Compound  Symmetry  Case  Theory  Remark  Result
(110) Li2CdGe surface  Fm-3m, no. 225  thickness t = 4.5 Å  PBEsol  -  average DOS within approximately ±0.2 eV of the Fermi level 0.303 states/eV per atom
Hf2TiTe6  R-3, no. 148  sheet, 2L  r2SCAN+D3(BJ)  doubtful: the k-mesh, or the interpolation on it, may be too coarse  average DOS within approximately ±0.2 eV of the Fermi level 0.334 states/eV per atom
(11-20) Hf2ZrN2 surface  R3m, no. 160  thickness t = 9.6 Å  r2SCAN  -  average DOS within approximately ±0.2 eV of the Fermi level 0.562 states/eV per atom
SrPtIn  -  (001) film, thickness t ≈ 14 Å (ordered-cell indices)  HSE06  -  average DOS within approximately ±0.2 eV of the Fermi level 0.411 states/eV per atom
(110) TiV2 surface  I4/mmm, no. 139  thickness t = 10.7 Å  r2SCAN  -  average DOS within approximately ±0.2 eV of the Fermi level 1.507 states/eV per atom
HfTaS2Se2  Cm, no. 8  sheet, 1-layer slab  r2SCAN+rVV10  -  average DOS within approximately ±0.2 eV of the Fermi level 0.373 states/eV per atom
(001) Au3In2Bi2 surface  C2/m, no. 12  thickness t = 17.2 Å  HSE06  -  average DOS within approximately ±0.2 eV of the Fermi level 0.300 states/eV per atom
(110) SrLa2 surface  I4/mmm, no. 139  thickness t = 13.2 Å  r2SCAN+SOC  doubtful  average DOS within approximately ±0.2 eV of the Fermi level 1.399 states/eV per atom
Fe3Al  I4/mmm  (100) surface, 8.0 Å film  HISS  doubtful: the run may have ended in a false, metastable or unconverged electronic or spin state  average DOS within approximately ±0.2 eV of the Fermi level 0.228 states/eV per atom; spin polarization near the Fermi level 27.55 %
YPd2Sn2  P4/nmm  -  rev-vdW-DF2  -  average DOS within approximately ±0.2 eV of the Fermi level 0.550 states/eV per atom
(100) Nb2Mo surface  I4/mmm, no. 139  thickness t = 8.0 Å  WC  -  average DOS within approximately ±0.2 eV of the Fermi level 1.060 states/eV per atom
Hf5Ga  Cmmm  (010) surface, 13.1 Å film  r2SCAN+SOC  -  average DOS within approximately ±0.2 eV of the Fermi level 1.384 states/eV per atom
HfCoSi  I4/mmm, no. 139  -  HSE06  -  average DOS within approximately ±0.2 eV of the Fermi level 0.426 states/eV per atom
(001) Pt5Cu6Zn surface  Immm, no. 71  thickness t = 17.1 Å  PBEsol  -  average DOS within approximately ±0.2 eV of the Fermi level 0.520 states/eV per atom
(110) Ta2WCu surface  P4/mmm, no. 123  thickness t = 4.6 Å  PBEsol  -  average DOS within approximately ±0.2 eV of the Fermi level 0.913 states/eV per atom
Ni2SnSb  -  (010) film, thickness: approx. 10 Å, indexing: ordered cell, substitution: In for outermost Sn  HSE06  -  average DOS within approximately ±0.2 eV of the Fermi level 0.352 states/eV per atom